Ba1 O6 Sr1 Zr2 (#31) was studied in DFT (r2SCAN), where its D_calc equals 5.81 g/cm3, its energy above the convex hull of competing phases equals 13 meV per atom and its E_coh equals 6.81 eV atom⁻¹. Within r2SCAN+rVV10, Bi3 K4 La1 S8 (#166) is found to have a D_calc of 4.54 g/cm3, an energy above the convex hull of competing phases of 13 meV per atom and an E_coh of 3.76 eV atom⁻¹. Within r2SCAN+rVV10, antiperovskite Y3SnC is found to have a D_calc of 5.71 g/cm3, an E_coh of 5.65 eV atom⁻¹ and a DOS at EF of 0.432 per eV per atom. Within r2SCAN-L, N6 V5 (#193) is found to have a D_calc of 5.71 g/cm3 and a DOS at EF of 0.29 per eV per atom. Within DFT (r2SCAN), Al1 Gd3 Ni1 O7 (#173) is found to have a D_calc of 7.46 g/cm3, an energy above the convex hull of competing phases of 46 meV per atom and an E_coh of 6.54 eV atom⁻¹. Cs4 O5 Te1 (#79) was studied in r2SCAN+rVV10, where its D_calc equals 5.35 g/cm3 and its E_coh equals 3.60 eV atom⁻¹. Hf7 O32 Po1 Sr16 (#10) was studied in DFT (r2SCAN), where its D_calc equals 6.47 g/cm3, its energy above the convex hull of competing phases equals 25 meV per atom and its E_coh equals 6.25 eV atom⁻¹. Within DFT (r2SCAN), Ga2 Ge1 Ni3 Si3 (#8) is found to have a D_calc of 6.31 g/cm3, an energy above the convex hull of competing phases of 28 meV per atom, an E_coh of 4.50 eV atom⁻¹ and a DOS at EF of 0.21 per eV per atom. Within DFT (r2SCAN), Bi1 La1 Se4 Sr4 (#87) is found to have a D_calc of 5.20 g/cm3, an energy above the convex hull of competing phases of 54 meV per atom and an E_coh of 4.46 eV atom⁻¹. Ac1 Ba4 In2 O10 Sn1 (#123) was studied in DFT (r2SCAN), where its D_calc equals 6.96 g/cm3, its energy above the convex hull of competing phases equals 44 meV per atom, its E_coh equals 5.20 eV atom⁻¹ and its DOS at EF equals 0.09 per eV per atom. Within DFT (r2SCAN), Mg1 N2 Ti1 (#129) is found to have a D_calc of 3.48 g/cm3, an energy above the convex hull of competing phases of 77 meV per atom and an E_coh of 5.48 eV atom⁻¹. Ac1 In1 Te1 (#129) was studied in DFT-PBEsol, where its D_calc equals 8.03 g/cm3, its energy above the convex hull of competing phases equals 149 meV per atom and its DOS at EF equals 0.73 per eV per atom. Within r2SCAN+rVV10, Sc4 Se1 Te5 (#12) is found to have a D_calc of 5.23 g/cm3, an energy above the convex hull of competing phases of 90 meV per atom, an E_coh of 4.65 eV atom⁻¹ and a DOS at EF of 0.17 per eV per atom. Within DFT (r2SCAN), lanthana (#166) is found to have a D_calc of 6.59 g/cm3, an energy above the convex hull of competing phases of 28 meV per atom and an E_coh of 6.93 eV atom⁻¹. As measured, La2O3 (P-3m1) has a density of 6.51 g/cm³ (approximate) and a cohesive energy of 7.04 eV per atom. Within DFT (r2SCAN), Ga3 Ge4 Pt4 (#166) is found to have a D_calc of 11.16 g/cm3, an energy above the convex hull of competing phases of 42 meV per atom, an E_coh of 4.69 eV atom⁻¹ and a DOS at EF of 0.20 per eV per atom. BaSc8Zr31 (P-6m2) was studied in DFT (r2SCAN), where its D_calc equals 5.76 g/cm3, its energy above the convex hull of competing phases equals 78 meV per atom, its E_coh equals 5.21 eV atom⁻¹ and its DOS at EF equals 0.79 per eV per atom. Within DFT (r2SCAN), In2GaN3 (Pna21) is found to have a D_calc of 6.73 g/cm3, an energy above the convex hull of competing phases of 21 meV per atom and an E_coh of 3.93 eV atom⁻¹. Tl(IO3)(SeO4) (P21) was studied in r2SCAN+rVV10, where its D_calc equals 6.12 g/cm3, its energy above the convex hull of competing phases equals -2 meV per atom and its E_coh equals 3.25 eV atom⁻¹. Within r2SCAN+rVV10, Rb1 S14 Ta1 W6 (#174) is found to have a D_calc of 5.72 g/cm3, an energy above the convex hull of competing phases of -3 meV per atom and an E_coh of 5.68 eV atom⁻¹. Within DFT (r2SCAN), Al3 In1 N4 (#215) is found to have a D_calc of 4.52 g/cm3, an energy above the convex hull of competing phases of 81 meV per atom and an E_coh of 5.21 eV atom⁻¹. Within DFT-PBEsol, Ca3 Co6 La2 (#166) is found to have a D_calc of 5.08 g/cm3, an energy above the convex hull of competing phases of 47 meV per atom and a DOS at EF of 1.04 per eV per atom. Within DFT (r2SCAN), Be2 Ga1 N4 P1 (#31) is found to have a D_calc of 4.23 g/cm3, an energy above the convex hull of competing phases of -15 meV per atom and an E_coh of 5.18 eV atom⁻¹. Within r2SCAN+rVV10, wurtzite beryllium telluride is found to have a D_calc of 5.03 g/cm3, an energy above the convex hull of competing phases of 6 meV per atom and an E_coh of 3.64 eV atom⁻¹. When BeTe (F-43m) is measured, the density is 5.09 g/cm³ and the cohesive energy is 661 kJ/mol (heats of formation). Within r2SCAN+rVV10, Th3C4As (I222) is found to have a D_calc of 8.89 g/cm3, an E_coh of 7.20 eV atom⁻¹ and a DOS at EF of 0.632 per eV per atom.